{"formula": "amorphous Si3N4 with 4.3 NH2 and 4.3 NH per nm²", "case": "reaction N-H* + MoO2Cl2 → N-MoO2Cl* + HCl at a full inhibitor layer of 1,2,4-triazole (bound by triazole + NH2* → C2H2N3* + NH3; 3.4 per nm²), less one molecule per cell,, 1.16 nm² cell, gas at 10 Pa", "xc": "transition-state theory on ωB97M-V//r²SCAN+rVV10", "remark": "not checked against measurements; its edge-sharing tetrahedra may be unusually reactive; one patch of a glass that a learned potential made; the slab has a lower form; with estimated vibrations", "log10(r_net / s⁻¹) per site at 250 °C, competing reactions neglected": -6.2, "log10(r_net / s⁻¹) per site at 400 °C, competing reactions neglected": -4.0, "log10(r_net / s⁻¹) per site at 550 °C, competing reactions neglected": -3.4}
{"formula": "bare tungsten(110)", "case": "reaction [CH2O]* + Hf(NEtMe)4 → NEtMe* + [CH2O]Hf(NEtMe)3* (Hf(NEtMe)4 = tetrakis(ethylmethylamido)hafnium) at a full inhibitor layer of trimethoxy(propyl)silane (bound by Si(nPr)(OMe)3 → SiC5H13O2* + CH2O* + ½ H2; 2.0 per nm²), 1.48 nm² supercell, gas pressure 10 Pa", "xc": "transition-state theory on r²SCAN+rVV10", "remark": "not checked against measurements; other bonds change too; the product can fall back, so it assumes a further step that takes 1 s; with estimated vibrations", "log10(r_net / s⁻¹) per site at 150 °C, competing reactions neglected": -20.0, "log10(r_net / s⁻¹) per site at 250 °C, competing reactions neglected": -19.0, "log10(r_net / s⁻¹) per site at 350 °C, competing reactions neglected": -19.2}